Calculated properties

When Ga3WN5 (Pc, no. 7) (no spin) is calculated with r2SCAN meta-GGA, the formation enthalpy is -0.53 eV per atom.

We ran r2SCAN meta-GGA on Ge2TeO6 (P-31m, no. 162) and found that its rigidity modulus is 98 GPa and its E is 254 GPa.

We ran the learned potential PET-MAD, at its own relaxed structure and not DFT's on Au2MoO4 (C222, no. 21) and found that its V0 (MLIP-relaxed structure) is 16.11 Å3/atom, its formation energy ΔEf with structures relaxed and evaluated by a machine-learned interatomic potential is -1.103 eV per atom and its formation energy with respect to competing phases, with relaxations and energies from the same ML interatomic potential is 108 meV/atom.

When Sr6Ni3O11 (Immm) is calculated with r2SCAN meta-GGA, the rigidity modulus is 61 GPa and the E is 157 GPa.

We ran r2SCAN+rVV10 on Sc3AsO6 (Pbca, no. 61) and found that its ρ_calc is 4.12 g cm⁻³, its formation energy with respect to competing phases is 113 meV/atom and its cohesive energy per atom is 6.43 eV per atom.

We ran r2SCAN meta-GGA on V6Si2AsSe6 (P1) and found that its bulk elastic modulus is 32 GPa.

When PdGa2Te4 (I4/m, no. 87) (no spin) is calculated with r2SCAN+rVV10, the formation enthalpy is -0.35 eV per atom.

We ran r2SCAN+rVV10 on Y2RuO5 (C2/m, no. 12) (remark: the magnetic order is undecided) and found that its site magnetic moment (max.) is 0.59 μB, its saturation magnetization is 0.00 T and its energetic preference for ferromagnetism over the lowest-lying alternative ordering is -1 meV per magnetic atom.

We ran HSEsol on MnAs2O4 (P42/mbc, no. 135) and found that its net magnetic moment μ is 0.00 μ_B/atom.

When NaLi5Ba3Fe3Al3As8P (Pmmn, no. 59) is calculated with DFT (PBEsol), the net magnetic moment μ is 0.00 μ_B/atom.

When V2ZnSi3 (P-1, no. 2) is calculated with r2SCAN meta-GGA, the atomic volume is 12.9 Å3/atom.

When the (1 2 1) CoBr2 surface (Pnnm, no. 58) is calculated with r2SCAN+rVV10, the surface energy γ is 0.26 J/m².

When Al2GeS (I-42d, no. 122) is calculated with HSEsol, the atomic volume is 21.5 Å3/atom.

We ran r2SCAN+rVV10 on Zn2ZrTiTe6 (Pmn21, no. 31) and found that its formation enthalpy is -0.73 eV per atom.

When Zn3VO5 (Pmn21, no. 31) is calculated with r2SCAN+U+rVV10 (remark: the magnetic order is undecided), the site magnetic moment (max.) is 0.75 μB, the saturation magnetization is 0.00 T and the energetic preference for ferromagnetism over the lowest-lying alternative ordering is 0.0 meV per magnetic atom.

When BaFe6As4O20 (Pm, no. 6) is calculated with r2SCAN+U, the energy lowering from the trial's own spin structure to the most stable one found, whether collinear or non-collinear is 13.8 meV per magnetic atom, the noncollinear stabilization energy with the crystal structure held fixed is 11.8 meV per magnetic atom, the energy gain of noncollinear order over the lowest collinear state is 13.8 meV per magnetic atom, the energy gain of noncoplanar order over the lowest coplanar or collinear state is 0.0 meV per magnetic atom and the ΔE = E(FM) − E(lowest order, noncollinear included) is 184 meV per magnetic atom.

We ran r2SCAN meta-GGA on Na4WO5 (P21/c, no. 14) and found that its atomic volume is 11.8 Å3/atom.

We ran r2SCAN meta-GGA on Ag3InHfO5 (Cc, no. 9) and found that its atomic volume is 14.9 Å3/atom.

When ZnScInSe4 (R3m, no. 160) is calculated with r2SCAN+rVV10, the formation enthalpy is -1.12 eV per atom.

We ran r2SCAN+U on MnFeF5 (C2/c, no. 15) and found that its rigidity modulus is 32 GPa and its E is 79 GPa.

We ran r2SCAN meta-GGA on SrLa2CuO5 (P4/mmm) and found that its calculated band gap Eg is 0.37 eV.

We ran r2SCAN meta-GGA on ZrW (R-3m, no. 166) and found that its ρ_calc is 11.46 g cm⁻³, its formation energy with respect to competing phases is 29 meV/atom, its cohesive energy per atom is 6.90 eV per atom and its total density of states (TDOS) at EF is 0.59 per eV per atom.

When AgTe2 (Pa-3, no. 205) is calculated with r2SCAN+rVV10, the net magnetic moment μ is 0.00 μ_B/atom.

We ran r2SCAN+rVV10 on ZnBe2Te3 (Imm2) and found that its net magnetic moment μ is 0.00 μ_B/atom.

When LaNiSi (P-6m2) is calculated with r2SCAN meta-GGA, the bulk elastic modulus is 96 GPa.

When Sr3NiPd8 (R3m, no. 160) is calculated with DFT (PBEsol), the ρ_calc is 8.78 g cm⁻³, the formation energy with respect to competing phases is 42 meV/atom and the total density of states (TDOS) at EF is 0.69 per eV per atom.

We ran r2SCAN meta-GGA on the (0 2 1) ScTi2N surface (Cmmm, no. 65) and found that its work function φ is 3.19 eV.

We ran HSEsol on Cs2CuInCl6 (Fm-3m, no. 225) and found that its atomic volume is 25.9 Å3/atom.

When Cr2SiO4 (Fddd, no. 70) is calculated with r2SCAN+U+rVV10, the ρ_calc is 4.30 g cm⁻³ and the formation energy with respect to competing phases is 87 meV/atom.

When CsFeSe2 (C2/c, no. 15) is calculated with r2SCAN meta-GGA, the ρ_calc is 4.51 g cm⁻³, the formation energy with respect to competing phases is 65 meV/atom and the cohesive energy per atom is 3.52 eV per atom.

When InWO (P-3, no. 147) is calculated with r2SCAN meta-GGA, the atomic volume is 17.1 Å3/atom.

When Fe3Cu5 (P4/mmm, no. 123) is calculated with r2SCAN meta-GGA, the ρ_calc is 8.61 g cm⁻³, the formation energy with respect to competing phases is 109 meV/atom, the cohesive energy per atom is 4.07 eV per atom and the total density of states (TDOS) at EF is 0.52 per eV per atom.